PBEsol gives the sodium copper carbide NaCuC$_{2}$ (P4/mmm, no. 123) ((110)-plane biaxial strain: +2%, cell clamped out of plane) (remark: doubtful) a total (electronic + ionic) dielectric constant of 7. N12 gives CsK2I3 (P-3m1) an elastic-constant Debye temperature T$_{D}$ of 111.9 K. GFN1-xTB (tight binding) gives the tin germanide SnGe (Pmna, no. 53) (under uniaxial strain of +1% in the [010] direction) a strain energy of 0.349 meV/atom and an axial stress under uniaxial loading (tensile positive) of 0.617 GPa. PBEsol predicts that the francium indium telluride FrInTe$_{2}$ (P6$_{3}$/mmc, no. 194) has a mean atomic volume of 37 A^3/atom. vdW-DF2 gives Pt2 S2 Se4 Zr1 (P3m1, no. 156) (strained +4.5% in shear between [11-20] and [1-100]) a strain energy of 6.801 meV/atom and a σ$_{shear}$ of 1.942 GPa. PET-OMAD-S (machine-learned potential) predicts that the titanium indium aluminum carbide Ti$_{2}$InAlC (P4/mmm, no. 123) has an E$_{f}$ of -0.4 eV/atom. LAK gives Be2 Ge1 P4 Sn1 (I-4, no. 82) ((001)-plane biaxial strain: -1.5%, cell clamped out of plane) a calculated band gap of 1.4 eV. PET-OMat-S (machine-learned potential) gives rock salt ZnO (under uniaxial strain of +1% in the [001] direction) a lowest optical-branch frequency at the BZ center (negative for an imaginary mode) of 175.2 cm-1.